{"formula": "interstitial O in amorphous In-Ga-Zn oxide (In:Ga:Zn = 3:2:1)", "case": "at a site where it rests at charge 0 as a peroxide ion, with O bonded to In at 2.13 Å, and O bonded to In at 2.26 Å, In at 2.36 Å, In at 2.37 Å, Fermi level at the conduction band minimum, against ½O2", "xc": "r²SCAN", "remark": "a learned potential made the glass; not checked against measurements, and a related check on crystals missed; a single hole may be bound too weakly; one site in one model", "energy of formation for charge state -1 [eV]": 0.44}
{"formula": "CCH2CHC adsorbed on Ir(111)", "xc": "RPBE//rev-vdW-DF2", "remark": "the same calculation in rev-vdW-DF2 missed its lab check", "formation energy w.r.t. CH4(g) + H2(g) [eV]": 4.83}